First-principles data

Q: What does r²SCAN give for MgO3Zn2 (I4/mmm, #139) (biaxial ε_∥ = -0.8%, (001) plane)?
A: The strain component in the direction normal to (001) is 0.798 %.

Q: What does r²SCAN give for Si2Sn (I41/amd, #141) (biaxial ε_∥ = -2.25%, (001) plane)?
A: The strain component in the direction normal to (001) is 1.712 %.

Task: estimate the r²SCAN result for NiPtCu8 (P4/m) (+0.8% biaxial strain in the (001) plane).
Answer: strain component in the direction normal to (001) -1.174 %

Q: What does r²SCAN give for Bi4CdGe2Zn (I-4, #82) (biaxial ε_∥ = -1.5%, (001) plane)?
A: The strain component in the direction normal to (001) is 1.815 %.

Task: estimate the HSE06 result for Ag3As11 (Cm, #8) (biaxial ε_∥ = -2%, (001) plane) (remark: doubtful: a label or description may not fit the structure that was computed).
Answer: strain component in the direction normal to (001) 1.434 %

Q: What does HSE06 give for Cs2F5MoO (I4mm, #107) (biaxial ε_∥ = -3.6%, (001) plane)?
A: The strain component in the direction normal to (001) is 3.896 %.

Q: What does r²SCAN give for Cs3RbTe2 (P-4m2) (-1.5% biaxial strain in the (001) plane)?
A: The strain component in the direction normal to (001) is 1.406 %.

Q: What does r²SCAN give for ordered Sn0.125Ge0.125Si0.75 (P-42m, #111) (biaxial ε_∥ = +2.4%, (001) plane)?
A: The strain component in the direction normal to (001) is -1.835 %.

Q: What does r²SCAN give for AlGa2InP4 (P-4m2, #115) (biaxial ε_∥ = +0.5%, (001) plane)?
A: The strain component in the direction normal to (001) is -0.483 %.

Q: What does HSE06 give for AlGa2InSb4 (P-42m, #111) (biaxial ε_∥ = +2%, (001) plane)?
A: The strain component in the direction normal to (001) is -1.828 %.

Q: What does r²SCAN give for Ge3Ru2 (P-4c2, #116) (biaxial ε_∥ = +1.5%, (001) plane)?
A: The strain component in the direction normal to (001) is -1.263 %.

Q: What does HSE06 give for AsBSi2 (I-42d, #122) (biaxial ε_∥ = +0.75%, (001) plane)?
A: The strain component in the direction normal to (001) is -0.486 %.